{"compound": "ZrTaIr2Si2", "space_group": "Pmn21", "method": "DFT (PBE)", "N(E) within ~0.4 eV of E_F [states/eV per atom]": 0.467}
{"compound": "In2Ga2Al2SbAs5", "space_group": "C2, #5", "method": "DFT (PBEsol)", "ΔE_f [eV atom⁻¹]": -0.25}
{"compound": "AuCd3", "space_group": "Pm-3m", "system": "Pt substituting for Au, 1 in 8", "method": "DFT (PBEsol)", "a [Å]": 4.224, "mean distance between the dopant and its 12 nearest neighbours [Å]": 2.956, "ΔV/V (per-atom volumes) [%]": -0.692}
{"compound": "rhombohedral BiAlO3(11-20)", "system": "8.0 Å film", "method": "r2SCAN meta-GGA", "calculated electronic band gap [eV]": 2.45}
{"compound": "CaBi2(001)", "space_group": "Cmcm, #63", "system": "6.8 Å film", "method": "r²SCAN+rVV10", "work function φ [eV]": 4.01}
{"compound": "Ga2Al2GeO8", "space_group": "C2/m, #12", "method": "DFT-LDA", "remark": "doubtful: it includes the strain energy of another functional's geometry", "ΔE_f [eV atom⁻¹]": -2.64}
{"compound": "TiSe2", "system": "atomically thin sheet", "method": "DFT (PBE)", "a [Å]": 3.538, "out-of-plane distance between the outermost atoms [Å]": 3.099}
{"compound": "GaScO3", "space_group": "P3m1, #156", "system": "atomically thin sheet, 1 layer", "method": "r²SCAN+rVV10", "calculated electronic band gap [eV]": 1.63}
{"compound": "ordered Sn0.5Ge0.5(0001)", "space_group": "P-6m2, #187", "system": "14.4 Å film, hydrogen-capped", "method": "DFT (PBEsol)", "remark": "doubtful: it includes the strain energy of another functional's geometry", "surface energy referenced to the bulk and molecular H2 [J/m²]": 0.404}
{"compound": "K3NaTeSO8", "space_group": "P3m1, #156", "method": "PBE+D3(BJ)", "electron effective mass [m₀]": 0.73}
{"compound": "Ge3SSeTe", "space_group": "P3m1, #156", "method": "DFT (PBEsol)", "lowest q = 0 optical phonon frequency ν_opt (minus sign if imaginary) [1/cm]": -94.21}
{"compound": "MgGaAlO4", "space_group": "Imma", "system": "Zn substituting for Mg, 1 in 4", "method": "DFT (PBE)", "calculated largest spacing between adjacent energy levels near the Fermi level [eV]": 3.772, "calculated energy of the lowest unoccupied state relative to the highest occupied state [eV]": 3.772}
{"compound": "Ca3S2Se", "space_group": "P-6m2", "method": "PET-OMat-S (machine-learned potential)", "remark": "without LO-TO splitting", "highest phonon wavenumber at q = 0 (without LO–TO splitting) [1/cm]": 308}
{"compound": "Sb2Se2Te", "space_group": "R-3m", "system": "neutral Te-on-Sb antisite, under +1% of biaxial strain in the (0001) plane (on the ordered crystal's own axes), 35-atom cell", "method": "PBE+D3(BJ)", "mean outward displacement of first-shell atoms from the defect site [Å]": 0.009, "maximum displacement of a host atom from its unrelaxed position [Å]": 0.029}
{"compound": "AgIr", "space_group": "P4/mmm, #123", "method": "DFT (PBE)", "remark": "doubtful", "magnetic moment per atom [Bohr magnetons per atom]": 0.35}
{"compound": "MgZr2O5", "space_group": "Cmcm", "method": "rigid-ion Morse (force field)", "remark": "without LO-TO splitting", "highest phonon wavenumber at q = 0 (without LO–TO splitting) [1/cm]": 899}
{"compound": "ordered Ge0.5Si0.5O2", "space_group": "C2221, #20", "method": "DFT (PBEsol)", "mass density [g/cm³]": 2.947, "mean nearest-neighbour (NN) spacing [Å]": 1.666, "a [Å]": 10.00, "lattice constant b [Å]": 10.01, "lattice parameter c [Å]": 7.415, "average distance from Ge to its 4 nearest neighbors [Å]": 1.750}
{"compound": "ordered Hf0.75Ti0.25C", "space_group": "Pmmm, #47", "system": "titanium-site molybdenum (Mo_Ti), 1 in 4", "method": "DFT (PBEsol)", "N(E) within ~0.4 eV of E_F [states/eV per atom]": 0.219}
{"compound": "Cd6SeS5", "space_group": "P31m, #157", "method": "Stillinger-Weber (force field)", "bulk elastic modulus [GPa]": 60}
{"compound": "NbMo2WTe8", "space_group": "Pm, #6", "method": "r²SCAN+D3(BJ)-ATM", "remark": "doubtful: it includes the strain energy of another functional's geometry", "ΔE_f [eV atom⁻¹]": -0.29}
{"compound": "Ba2Pd7Hg3O14", "space_group": "C2/m", "method": "DFT (PBE)", "a [Å]": 10.77, "lattice constant b [Å]": 6.438, "lattice parameter c [Å]": 10.97, "conventional-cell β [degrees]": 90.65}
{"compound": "TaTiS2Se2", "space_group": "C2/m, #12", "system": "atomically thin sheet, 1 layer", "method": "PBE+D3(BJ)", "N(E) within ~0.2 eV of E_F [states/eV per atom]": 0.460}
{"compound": "Li4ZrPbO6", "space_group": "C2", "method": "AM05", "electron effective mass [m₀]": 0.68}
{"compound": "Mg2ZnO3", "space_group": "Immm", "system": "(001) surface, 9.1 Å film", "method": "HSE06 hybrid DFT", "ionization potential (IP) [eV]": 5.28}